First-principles data

In12Ga4Ir2O15 [Pnn2] by r2SCAN -> electron mass parallel to the b-axis 0.20 m_0, effective electron mass in the c direction 0.24 m_0, effective mass of electrons along the crystallographic a axis 0.25 m_0
monoclinic Ba3Sn2As4 [C2/c] by r2SCAN+rVV10 -> VBM-referenced center of mass of the occupied As 4s partial DOS -9.75 eV, per-atom electron population of the occupied As(4p) states 4.4, VBM-referenced center of mass of the occupied As 4p partial DOS -1.55 eV
triclinic Sr2CdTcO6 [P-1] by r2SCAN -> atomic volume 14 Å^3/atom
Rh4CuZn5 [P4/mmm] by r2SCAN -> C11 235 GPa, C12 154 GPa, C13 146 GPa, C33 253 GPa, C44 103 GPa, C66 114 GPa
monoclinic W2Co3Ir3 [Pm] by r2SCAN -> calculated E_gap with SO coupling 0.00 eV
Sc6MnRu5 [Immm] by r2SCAN -> enthalpy of formation -0.5 eV atom⁻¹
KInAs2O7 [P-1] by r2SCAN -> mean atoms-in-molecules (AIM) basin volume for K 20.6 Å3, mean atoms-in-molecules (AIM) basin volume for In 11.6 Å3, mean atoms-in-molecules (AIM) basin volume for As 7.9 Å3, mean atoms-in-molecules (AIM) basin volume for O 16.5 Å3
cubic Yb2Fe2O7 [Fd-3m] by r2SCAN+U -> net magnetization 0.57 T, spin polarization P at the Fermi energy 100 %